Formula & Space group & System & Method & Remark & Result \\
\hline
a single Ru adatom on monolayer WS2 & - & - & PBEsol & the same calculation in r2SCAN+rVV10 missed its lab check on barriers & hopping diffusion barrier in the easiest direction 1.240 eV \\
amorphous 2:2:1 indium-gallium-zinc oxide & - & O atom (bonded to 2 In, 1 Ga and 1 Zn at 1.86 to 2.33 Å), undefected host, quenched structure no. 2 & r²SCAN with semicore states & such values missed their lab check; a learned potential made the glass & quadrupole coupling C_Q of ¹⁷O -2.72 MHz \\
anatase TiO2 with 1 La for Ti and 1 F for O in 8 formula units & - & lowest arrangement found, stress-free, space group Cm, the ideal anatase cell's axes a ≤ b & LDA & not checked against measurements; functionals give different space groups; includes local shifts around the defects & mean polar displacement of Ti along a 0.030 Å; mean polar displacement of Ti along b 0.000 Å; mean polar displacement of Ti along c 0.070 Å \\
unsupported 5-cation-layer ZrO$_2$ (111) slab cleaved from the monoclinic P21/c phase & - & surface cell: 2 × 1, adsorbates: none & r²SCAN+rVV10 & not checked against measurements; the k-mesh can miss a band edge & electron affinity (from the bulk band edge, mean of both faces) 3.06 eV \\
S on Mo's site in free-standing monolayer 2H-MoS2 & - & - & rev-vdW-DF2 & not checked against measurements & formation energy when neutral (from α-S and bcc Mo) 6.11 eV; formation energy when neutral (Mo-rich) 7.45 eV; formation energy when neutral (S-rich) 3.43 eV \\
gas-phase reaction SeH(OSiMe3) → Se + SiMe3(OH) & - & - & transition-state theory on CCSD(T)//PBE0-D3(BJ) & not checked against measurements; the products need a change of spin & log10 of the high-pressure rate constant in s⁻¹ (200 °C) -5.6; log10 of the high-pressure rate constant in s⁻¹ (300 °C) -2.3; log10 of the high-pressure rate constant in s⁻¹ (400 °C) 0.0 \\
F-atom loss on electron ionization of gaseous YFCl$_2$ (products: YCl$_2$⁺ + F + 2 e⁻) & - & - & B2GP-PLYP-D3(BJ)//ωB97X-D3(BJ) & not checked against measurements & thermochemical threshold energy at 0 K 13.33 eV \\
gas-phase dissociative electron attachment e⁻ + Ti(OiPr) → Ti + OiPr⁻ & - & - & ωB97M-V//ωB97X-D3(BJ) & not checked against measurements; a ground state's spin is unsure & thermochemical threshold energy at 0 K 2.15 eV \\
amorphous 3:1:2 indium-gallium-zinc oxide & - & O atom (bonded to 2 In and 2 Zn; 3.85 Å from the defect) at interstitial H (charge -1; as H on metal; nearest metals In at 1.8 Å, In at 2.0 Å, In at 2.8 Å, In at 3.0 Å and In at 3.4 Å) & r²SCAN & such values missed their lab check; a learned potential made the glass; usually not the lowest form at this charge; includes a lasting rearrangement of the glass & quadrupole coupling C_Q of ¹⁷O -2.13 MHz; field-gradient asymmetry η 0.33 \\
bare Cu(111) surface & - & reaction [C4H9S]* + Hf(OiPr)4 → OiPr* + [C4H9S]Hf(OiPr)3* (Hf(OiPr)4 = tetraisopropoxohafnium) at a full inhibitor layer of butanethiol (bound by BuSH → C4H9S* + ½ H2; 6.1 per nm²), 1.48 nm² surface unit cell & r²SCAN+rVV10 & not checked against measurements; a product has no bond to the surface, and might desorb; a surface atom is drawn up, over an unknown barrier; the separated products may be too high & reaction energy (from the separated reactants to the separated products) 4.90 eV \\
the gas-phase dissociative ionization e⁻ + RuOCl4 → RuOCl3 + Cl⁺ + 2 e⁻ & - & - & CCSD(T)//ωB97X-D3(BJ) & not checked against measurements; some of this molecule's thresholds have a large triples correction & thermochemical threshold energy at 0 K 14.54 eV \\
rutile-type TiO$_2$ & - & (111) layer, -1% equibiaxial strain, C2/m monodomain, rutile aristotype axes a ≤ b, constant-strain conditions at 0 K & r²SCAN+rVV10 with PBEsol's Born charges and ε∞ & this method missed its lab check; functionals disagree over twofold along one direction; undoped rutile TiO2 comes out much too soft & lowest principal static permittivity 149; middle principal static permittivity 221; highest principal static permittivity 382 \\
the aqueous conversion of [Zr(NO3)(OH)3(H2O)2] (distorted octahedral, singlet, ligand bound by 1 O) to [Zr(NO3)(OH)3(H2O)3] (capped octahedral, singlet, ligand bound by 1 O) & - & balanced by liquid water; ligand, in any protonation state: nitrate & LC-ωPBE-D3(BJ)/SMD//B3LYP-D4 with no outer waters & not checked against measurements & standard Gibbs energy change at 25 °C 29.8 kJ/mol \\
tetragonal SrCd$_2$Ga$_2$ & I4/mmm, tetragonal & r2SCAN lattice parameters and atomic positions & PBEsol + Boltzmann transport with a constant mean free path & the same calculation in r2SCAN missed its lab check & apparent carrier density from the size of the mean Hall coefficient at 295 K 3.59 ×10²² cm⁻³; Hall mobility at 295 K per nm of mean free path 1.20 cm²/(V s) \\
amorphous In-Ga-Zn oxide (In:Ga:Zn = 1:2:1) & - & Zn atom (neighbours O at 1.95, 1.98, 2.01 and 2.04 Å; nearest metal Ga at 3.01 Å; 3.17 Å from the defect) at interstitial H (charge 0; as H on metal; nearest metals Zn at 1.6 Å, Ga at 2.6 Å, Zn at 3.2 Å, Ga at 3.4 Å and In at 3.4 Å) & r²SCAN & a learned potential made the glass; the structure isn't a minimum in HSE06; the isotropic part lacks core polarization; this form is never the stable one in HSE06 & isotropic ⁶⁷Zn hyperfine coupling -7.0 MHz; principal ⁶⁷Zn hyperfine value (smallest in size) -6.2 MHz; principal ⁶⁷Zn hyperfine value (middle in size) -6.9 MHz; principal ⁶⁷Zn hyperfine value (largest in size) -7.9 MHz \\
Er-doped, O-deficient tetragonal HfO$_2$ (P42/nmc) with Er on 6.25% of cation sites and compensating vacancies on 1.56% of O sites & - & epitaxially strained to the (001) plane of the polar phase at 0% biaxial strain, in its own lowest-energy orientation, single Hf$_{30}$Er$_2$O$_{63}$ SQS & r²SCAN+rVV10 & this method missed its lab check; the tetragonal cell is distorted, and is tetragonal only on average; linear only in small fields & mean static permittivity (at fixed strain) 37.2; static permittivity normal to the film (at fixed strain, with its fourfold axis in the film's plane) 42.6; lowest principal static permittivity (at fixed strain) 20.5; middle principal static permittivity (at fixed strain) 35.2; highest principal static permittivity (at fixed strain) 56.0 \\
Si0.5Ge0.5(100)-(2×1), with one H on each dimer atom, after replacing 0.8 H per nm² by Cl & - & 1.23 nm² cell & r²SCAN+rVV10 & from a provisional projection; one random arrangement of the alloy & mean Cl-Si ICOHP (added Cl bonded to 1 Si) -6.98 eV; mean Cl-Si bond order ICOBI (added Cl bonded to 1 Si) 0.88 \\
WSi2 & - & (2 2 -1) surface, C11b structure, unreconstructed, vicinal to (110), third lowest-energy edge termination in PBEsol at midway chemical potentials, whose least coordinated atom is W with 5 neighbours, with 1 fewer Si atom per period than the crystal and its terraces would have & r²SCAN+rVV10 on rescaled PBEsol geometries & not checked against measurements & surface energy (chemical potentials midway between the pure elements' limits) 3.1 J/m² \\
InP & - & (P$_\text{In}$ + V$_\text{In}$) complex, lowest-energy structure taken separately for each charge & HSE06 & - & lowest principal value of the elastic dipole (positive if it expands the crystal) (charge -1, Fermi level at the valence band top) -18.1 eV; middle principal value of the elastic dipole (positive if it expands the crystal) (charge -1, Fermi level at the valence band top) -17.3 eV; highest principal value of the elastic dipole (positive if it expands the crystal) (charge -1, Fermi level at the valence band top) -13.1 eV \\
O-deficient, Sm-doped monoclinic ZrO$_2$ (P21/c), 12.5% of cation sites holding Sm and 3.12% of O sites empty for charge neutrality & - & cell and ions relaxed to zero stress, single Zr$_{28}$Sm$_4$O$_{62}$ SQS cell & HSE06 & not checked against measurements & mean optical permittivity 4.40 \\
aqueous cleavage of the Si-F bond of Si(OSiH3)3-F (a cluster model of fluorinated SiO2) by water (helped by F⁻) & - & 3 additional explicit H₂O, etchant at 1 mol L⁻¹, associative reaction path & ωB97M-V/SMD//B3LYP-D4 & this method missed its lab check & gas-phase electronic part of the Gibbs energy barrier at 25 °C 65.7 kJ/mol; continuum solvation part of the Gibbs energy barrier at 25 °C -6.7 kJ/mol; zero-point part of the Gibbs energy barrier at 25 °C -5.8 kJ/mol; thermal enthalpy part of the Gibbs energy barrier at 25 °C -2.3 kJ/mol; entropic (-TΔS) part of the Gibbs energy barrier at 25 °C 3.6 kJ/mol \\
pristine Ru(0001) & - & S atom (in C6H5S; bonded to C, and to 2 Ru of the surface) of reacted PhSH (split into C6H5S (on Ru) and H (on Ru)), surface coverage 0.99 nm⁻² & PBEsol ΔSCF on r²SCAN+rVV10 geometries & its lab check passed, but had no case like this; other products may be lower & core-level S 2p3/2 binding energy (from the Fermi level, calibrated to one measured line) 162.53 eV \\
a-Al$_2$O$_3$ slab with 7.2 surface OH per nm² & - & reaction C3H9OSi* + H2 → C3H10OSi + H* at a full inhibitor layer of (dimethylamino)trimethylsilane (bound by SiMe3(NMe2) + H* → SiC3H9* + C2H7N; 2.7 per nm²), 1.11 nm² slab cell, gas phase at 10 Pa & transition-state theory on rev-vdW-DF2//r²SCAN+rVV10 & r2SCAN+rVV10 missed its lab check on layers' densities and losses; one patch of a glass that a learned potential made; the slab has a lower form & log10 of the net rate per site in s⁻¹, ignoring competing reactions (150 °C) -20.2; log10 of the net rate per site in s⁻¹, ignoring competing reactions (250 °C) -15.9; log10 of the net rate per site in s⁻¹, ignoring competing reactions (350 °C) -12.9; log10 of the net rate per site in s⁻¹, ignoring competing reactions (450 °C) -10.7 \\
bare W(110) surface & - & reaction Mo(PhEt)2 → C16H19Mo* + H* (by C-H scission; Mo(PhEt)2 = bis(ethylbenzene)molybdenum) at a full inhibitor layer of bis(dimethylamino)dimethylsilane (bound by SiMe2(NMe2)2 → SiC4H12N* + C2H6N*; 1.3 per nm²), 1.48 nm² surface unit cell & optB88-vdW//r²SCAN+rVV10 & not checked against measurements; a structure isn't fully relaxed; the inhibitors move aside, over an unknown barrier & transition-state energy (relative to the separated reactants) 0.52 eV; shift of the transition-state energy by the inhibitor (inhibited less uninhibited surface, each at its best site) 3.41 eV; reaction energy (from the separated reactants to the adsorbed products) -0.69 eV \\
acetylacetone (enol) adsorbed on bare GaN(10-10) & - & coverage 1.01 per nm², intact & ωB97M-V//r²SCAN+rVV10 & not checked against measurements; at best metastable, as a reacted form is lower in r2SCAN+rVV10 & adsorption energy (negative if bound) -2.76 eV \\
otherwise H-saturated Si(001)(2×1) containing SB steps without rebonding & - & reaction SiH2Cl* + H* → SiH2* + HCl(g) (elimination from an adsorbed fragment; the group's Cl leaves with the other site's H) at two neighbouring atoms of a step's edge (Si-SiH2Cl and Si-H), surface cell area 4.73 nm² & transition-state theory on HSE06-D3(BJ)//r²SCAN+rVV10 & not checked against measurements; a lower path may exist; the products lie above the transition state & log10 of the rate constant of crossing the barrier in s⁻¹ (400 °C) -8.5; log10 of the rate constant of crossing the barrier in s⁻¹ (600 °C) -3.6; log10 of the rate constant of crossing the barrier in s⁻¹ (800 °C) -0.5; log10 of the rate constant of crossing the barrier in s⁻¹ (1000 °C) 1.6 \\
hexagonal Co & P6$_3$/mmc, hexagonal & freestanding 2.97 nm thick membrane with (0001) surface orientation, made, 15-atomic-layer-thick film & RPBE on rescaled PBEsol geometries & this method missed its lab check on elements' work functions & work function 4.74 eV \\
orthorhombic Pca2_1 Hf$_{0.5}$Zr$_{0.5}$O$_2$ with Y and Ge on 12.5% and 6.25% of the cation sites and compensating V_O on 3.12% of the O sites & - & stress-free, one Hf$_{13}$Zr$_{13}$Y$_4$Ge$_2$O$_{62}$ SQS, monodomain, 1 = long axis, 3 = polarization direction with fluorite as the nonpolar reference & PBEsol & not checked against measurements; functionals disagree widely & piezoelectric constant e33 -1.19 C/m² \\
amorphous InGaZnO4 & - & In atom (bonded to 6 O; 3.15 Å from the defect) at interstitial H (charge +1; as a hydroxyl; nearest metals Ga at 2.5 Å, In at 2.7 Å, In at 2.8 Å, Ga at 3.1 Å and In at 3.1 Å) & r²SCAN & such values missed their lab check, which had only other elements; a learned potential made the glass & quadrupole coupling C_Q of ¹¹⁵In 143 MHz; field-gradient asymmetry η 0.28 \\
amorphous ternary oxide containing indium and zinc in a mole ratio of 1 to 2 & - & interstitial H (charge 0; as H on metal; nearest metals Zn at 1.7 Å, In at 2.1 Å, In at 2.5 Å, Zn at 2.9 Å and Zn at 3.0 Å) & r²SCAN & not checked against measurements; a learned potential made the glass; the structure isn't a minimum in HSE06; this form is never the stable one in HSE06 & standard deviation of the whole ESR pattern from In, Ga and H hyperfine splittings 20.3 mT; standard deviation of the whole ESR pattern from In, Ga and H hyperfine splittings (without the nucleus that adds most) 14.5 mT; participation ratio of the spin (as a share of a cell of about 160 atoms) 0.058 \\
A-type La$_2$O$_3$ & - & V$_\text{O}$, O site with La coordination number 4 and average bond distance 2.39 Å, supercell moment 1 μB for charge -1, 2 μB for charge -2, metastable atomic arrangement for charge -1 & HSE06 + one-dimensional multiphonon theory & one charge is never the lowest (negative U); the spin is unsure; such values missed their lab check badly, and real capture can be far faster & direct multiphonon capture cross-section at 300 K (electron capture at charge -1) 6.4e-16 cm²; direct multiphonon capture cross-section at 150 K (electron capture at charge -1) 2.4e-16 cm²; direct multiphonon capture cross-section at 450 K (electron capture at charge -1) 9.8e-16 cm²; direct multiphonon capture coefficient at 300 K (electron capture at charge -1) 7.4e-09 cm³/s; activation energy of the capture cross-section near 300 K (electron capture at charge -1) 0.03 eV \\
gaseous RuI2(CO)3 & - & name: tricarbonyldiiodoruthenium & ωB97M-V//ωB97X-D3(BJ) & not checked against measurements; includes a large, rough spin-orbit shift & vertical ionization energy 8.52 eV \\